compound & space group & system & theory & result \\
\hline
GaInSe$_3$ & R3m, no. 160 & nanosheet, 1 layer thick & PBE+D4 & reciprocal of the direction-averaged inverse hole effective mass 0.557 m₀ \\
HfGeO$_4$ & Cmmm, no. 65 & - & DFT-LDA & reciprocal of the direction-averaged inverse hole effective mass 1.630 m₀; Voigt–Reuss–Hill shear modulus 120.9 GPa; Hill Young's modulus E$_H$ 312.3 GPa; Poisson's ratio ν$_H$ in the Hill approximation 0.292; speed of sound (longitudinal, polycrystalline) 7.117 km s⁻¹ \\
BiSbSTe$_2$ & R3m, no. 160 & - & LDA (VWN) & reciprocal of the direction-averaged inverse hole effective mass 0.156 m₀ \\
InGaSc2Al4O12 & P-1 & - & DFT (r2SCAN) & reciprocal of the direction-averaged inverse hole effective mass 1.380 m₀ \\